Simulation summary

- amorphous In-Ga-Zn oxide (In:Ga:Zn = 5:1:6), 6 Ga atoms, defect-free, quenched sample 1: r²SCAN (remark: not checked against measurements; a learned potential made the glass) std dev of initial-state ΔBE(Ga 1s) over atomic sites 0.27 eV, lowest initial-state Ga 1s core-level shift (CLS) with respect to the mean binding energy -0.49 eV, maximum initial-state Ga 1s binding-energy shift relative to the mean over these atoms 0.32 eV
- amorphous mixed oxide of indium, gallium and zinc in the atomic proportions 3:1:1, 14 Ga atoms, defect-free, quenched sample 3: r²SCAN (remark: not checked against measurements; a learned potential made the glass) std dev of initial-state ΔBE(Ga 1s) over atomic sites 0.14 eV, lowest initial-state Ga 1s core-level shift (CLS) with respect to the mean binding energy -0.20 eV, maximum initial-state Ga 1s binding-energy shift relative to the mean over these atoms 0.32 eV
- Ga2O3 in the amorphous phase, 72 Ga atoms, defect-free, quenched sample 3: r²SCAN (remark: not checked against measurements; a learned potential made the glass) std dev of initial-state ΔBE(Ga 1s) over atomic sites 0.24 eV, lowest initial-state Ga 1s core-level shift (CLS) with respect to the mean binding energy -0.54 eV, maximum initial-state Ga 1s binding-energy shift relative to the mean over these atoms 0.66 eV
- amorphous Ga-Zn oxide (Ga:Zn = 5:1), 60 Ga atoms, defect-free, quenched sample 2: r²SCAN (remark: not checked against measurements; a learned potential made the glass) std dev of initial-state ΔBE(Ga 1s) over atomic sites 0.30 eV, lowest initial-state Ga 1s core-level shift (CLS) with respect to the mean binding energy -0.95 eV, maximum initial-state Ga 1s binding-energy shift relative to the mean over these atoms 0.54 eV
- amorphous mixed oxide of indium, gallium and zinc in the atomic proportions 2:2:1, 28 Ga atoms, defect-free, quenched sample 2: r²SCAN (remark: not checked against measurements; a learned potential made the glass) std dev of initial-state ΔBE(Ga 1s) over atomic sites 0.24 eV, lowest initial-state Ga 1s core-level shift (CLS) with respect to the mean binding energy -0.38 eV, maximum initial-state Ga 1s binding-energy shift relative to the mean over these atoms 0.55 eV
- amorphous Ga-Zn mixed oxide with a molar Ga-to-Zn ratio of 1:1, 36 Ga atoms, defect-free, quenched sample 2: r²SCAN (remark: not checked against measurements; a learned potential made the glass) std dev of initial-state ΔBE(Ga 1s) over atomic sites 0.22 eV, lowest initial-state Ga 1s core-level shift (CLS) with respect to the mean binding energy -0.40 eV, maximum initial-state Ga 1s binding-energy shift relative to the mean over these atoms 0.47 eV
- amorphous Ga-Zn mixed oxide with a molar Ga-to-Zn ratio of 2:1, 48 Ga atoms, defect-free, quenched sample 2: r²SCAN (remark: not checked against measurements; a learned potential made the glass) std dev of initial-state ΔBE(Ga 1s) over atomic sites 0.29 eV, lowest initial-state Ga 1s core-level shift (CLS) with respect to the mean binding energy -0.66 eV, maximum initial-state Ga 1s binding-energy shift relative to the mean over these atoms 0.69 eV
- amorphous In-Ga oxide (In:Ga = 1:1), 36 Ga atoms, defect-free, quenched sample 3: r²SCAN (remark: not checked against measurements; a learned potential made the glass) std dev of initial-state ΔBE(Ga 1s) over atomic sites 0.17 eV, lowest initial-state Ga 1s core-level shift (CLS) with respect to the mean binding energy -0.39 eV, maximum initial-state Ga 1s binding-energy shift relative to the mean over these atoms 0.25 eV
- a-InGaZnO4 obtained at a quenching rate of 270 K ps⁻¹, 24 Ga atoms, defect-free, quenched sample 1: r²SCAN (remark: not checked against measurements; a learned potential made the glass) std dev of initial-state ΔBE(Ga 1s) over atomic sites 0.22 eV, lowest initial-state Ga 1s core-level shift (CLS) with respect to the mean binding energy -0.29 eV, maximum initial-state Ga 1s binding-energy shift relative to the mean over these atoms 0.60 eV
- amorphous In-Ga-Zn oxide (In:Ga:Zn = 2:3:1), 36 Ga atoms, defect-free, quenched sample 2: r²SCAN (remark: not checked against measurements; a learned potential made the glass) std dev of initial-state ΔBE(Ga 1s) over atomic sites 0.29 eV, lowest initial-state Ga 1s core-level shift (CLS) with respect to the mean binding energy -0.56 eV, maximum initial-state Ga 1s binding-energy shift relative to the mean over these atoms 0.49 eV
- amorphous In-Ga-Zn oxide (In:Ga:Zn = 1:2:1), 36 Ga atoms, defect-free, quenched sample 2: r²SCAN (remark: not checked against measurements; a learned potential made the glass) std dev of initial-state ΔBE(Ga 1s) over atomic sites 0.19 eV, lowest initial-state Ga 1s core-level shift (CLS) with respect to the mean binding energy -0.33 eV, maximum initial-state Ga 1s binding-energy shift relative to the mean over these atoms 0.32 eV